Computed values

- tetragonal Hf3Ni4Sb4 in I-42m, (100) surface, terminated by 2 Ni, with Hf3Sb4 beneath, from the bulk band edges: hybrid DFT (HSE06) ionization potential 4.31 eV
- AgGaTeSe in Cc, Mg on Ga's site, in the growth that favours it most: r2SCAN+rVV10 with HSE06 band edges formation energy (E_F = E_g/2) 0.63 eV